When (tert-butylimido)tris(dimethylamido)tantalum adsorbed on a full inhibitor layer of (dimethylamino)trimethylsilane (bound by SiMe3(NMe2) + H* → SiC3H9* + C2H7N; 2.8 per nm²), less one molecule per cell, on amorphous SiO₂ surface bearing 4.1 OH groups per nm² (1.45 nm² cell, gas at 10 Pa) is calculated with transition-state theory on HSE06-D3(BJ)//r²SCAN+rVV10 (remark: not checked against measurements; one patch of a glass that a learned potential made; the slab has a lower form; with estimated vibrations), the lg θ_eq for molecular adsorption at 250 °C, with no reactions considered is -8.3.
We ran transition-state theory on optB88-vdW//r²SCAN+rVV10 on H2O adsorbed on a full inhibitor layer of acetic acid (bound by AcOH + OH* → C2H3O2* + H2O; 6.7 per nm²) on amorphous HfO₂ surface bearing 6.7 OH groups per nm² (1.19 nm² cell, gas at 10 Pa) (remark: r2SCAN+rVV10 missed its lab check on layers' densities and losses; one patch of a glass that a learned potential made) and found that its lg θ_eq for molecular adsorption at 250 °C, with no reactions considered is -6.4.
When bis(diethylamino)silane adsorbed on a full inhibitor layer of aniline (bound by aniline → C6H6N* + ½ H2; 2.7 per nm²) on clean tungsten (110) surface (1.48 nm² cell, gas at 10 Pa) is calculated with transition-state theory on r²SCAN+rVV10 (remark: not checked against measurements; with estimated vibrations), the lg θ_eq for molecular adsorption at 250 °C, with no reactions considered is -7.3.
We ran transition-state theory on optB88-vdW//r²SCAN+rVV10 on bis(acetylacetonato)dicarbonylruthenium adsorbed on O-covered TiN(111) (1 ML O in the sites the next N layer would occupy), 1/3 of the O carrying H (1.62 nm² cell, gas at 10 Pa) (remark: not checked against measurements) and found that its lg θ_eq for molecular adsorption at 250 °C, with no reactions considered is -6.3.